## Ir in contact with BaZrO3 having BO2 termination, a strain of −2% and a near-surface region containing Pb and Ti
PBE results
oxide-equivalent thickness of the dead layer: -0.0201 Å of SiO₂
work of separation: 2.68 J m⁻²